| Formula | Space group | Case | Theory | Remark | Substitution energy [eV] |
|---|---|---|---|---|---|
| Ge7S3Se2Te2 | P1 | As_Te (site 2 of 2), 1 in 4 | WC | doubtful: it includes the strain energy of another functional's geometry | 0.3 |
| CaMgP | I4/mmm | Zn substituting for Mg, 1 in 10 | r2SCAN | - | 0.5 |
| Ga2Te5 | I4/m | Sc substituting for Ga, 1 in 8 | PET-MAD-S 1.6 (machine-learned potential) | - | -1.6 |
| Ga3AlTeSe3 | P3m1 | Br_Te (next to 3 Al), 1 in 6 | SevenNet-l3i5+D3(BJ) (machine-learned potential) | - | -0.7 |
| Ni2AuSn | I4/mmm | Pb substituting for Sn, 1 in 8 | r2SCAN | - | 0.9 |
| Hf4TiC2N3 | Immm | P_C, 1 in 6 | r²SCAN+SOC | doubtful: it includes the strain energy of another functional's geometry | 1.9 |
| TaMoCo3Al7 | P1 | Pb_Al (next to 10 Al, 1 Mo and 1 Ta), 1 in 21 | r²SCAN+rVV10 | - | 2.0 |
| La2Ni2GeSi | P4mm | Zn_Si, 1 in 4 | rev-vdW-DF2 | doubtful: it includes the strain energy of another functional's geometry | 1.0 |
| B2 PdCu | Pm-3m | Cd substituting for Cu, 1 in 16 | PBEsol | - | -0.5 |
| CsAuH3 | I4/mmm | Rb_Cs, 1 in 6 | HSE06 | doubtful: it includes the strain energy of another functional's geometry | 0.1 |
| ZrVN2 | I41/amd | Co substituting for V, 1 in 8 | r2SCAN | not the ground state | 2.0 |
| hP12-tungsten diboride | P63/mmc | vanadium atom occupying a W lattice site, 1 in 16 | PBEsol | - | -1.2 |
| scheelite-type CaMoO4 | I41/a | Ir substituting for Ca, 1 in 8 | LDA | doubtful: it includes the strain energy of another functional's geometry | 11.2 |
| Sr8AuP5 | I-4 | Se substituting for P (site 2 of 2), 1 in 10 | PBEsol | - | -1.3 |
| W4Ag | I4/m | Cd substituting for Ag, 1 in 5 | PET-OMat-S (machine-learned potential) | - | -0.1 |
| Rb2GeAs2 | Ibam | Sb_As, 1 in 12 | HSE06 | - | 0.3 |
| Ba2SrCa | P4/mmm | Y_Sr, 1 in 8 | PBEsol | - | 0.7 |
| CaHf4S8 | R-3m | Nb_Hf (site 1 of 2), 1 in 8 | PET-OMat-S (machine-learned potential) | - | 1.7 |
| Sc3GeS2 | P-3m1 | Bi_Ge, 1 in 4 | r2SCAN | - | 0.8 |
| InGaP2 | P-4m2 | Si_Ga (site 3 of 3), 1 in 8 | LDA | doubtful: it includes the strain energy of another functional's geometry | 1.1 |
| La3Cu2Zn7 | C2/m | Au_Cu, 1 in 6 | r2SCAN | doubtful: it includes the strain energy of another functional's geometry | -0.8 |
| LiNi2P2 | I4/mmm | Al substituting for Li, 1 in 5 | PBEsol | - | 1.4 |
| Hf2PdSb3 | P-4m2 | Pt substituting for Pd, 1 in 4 | PBEsol | - | -0.2 |
| AgAlS2 | P3m1 | Ru substituting for Ag, 1 in 9 | PET-OMat-S (machine-learned potential) | - | 2.3 |
| cubic BaSnO3 | Pm-3m | Se substituting for Sn, 1 in 8 | PET-OMat-S (machine-learned potential) | - | 3.6 |
| SrYF5 | C2/c | Cl_F (2-fold site), 1 in 20 | r²SCAN+D3(BJ)-ATM | doubtful: it includes the strain energy of another functional's geometry | 2.9 |
| Ag2AsS3 | Cm | Se_S (next to 2 Ag and 2 As), 1 in 15 | r2SCAN | doubtful: the cells may differ in a second way, such as a distortion that only some of them made, so their differences needn't come from the stated change | -0.1 |
| Rb2NaScBr6 | I4/m | Te_Br (2-fold site), 1 in 30 | PET-OMat-S (machine-learned potential) | - | 2.8 |
| TiNb5C2N4 | P1 | O_C (next to 6 Nb), 1 in 8 | MACE-MPA-0 (machine-learned potential) | - | -1.9 |
| D022 tantalum trialuminide | - | Sb_Al (site 1 of 2), 1 in 27 | OFR2 | doubtful: it includes the strain energy of another functional's geometry | 2.3 |
| YbPdTl | P31m | In substituting for Tl, 1 in 9 | LDA | doubtful: it includes the strain energy of another functional's geometry | -0.3 |
| ScTiPd6 | P4/mmm | Ag_Pd (next to 8 Pd and 4 Ti), 1 in 24 | PET-OMat-S (machine-learned potential) | - | 0.7 |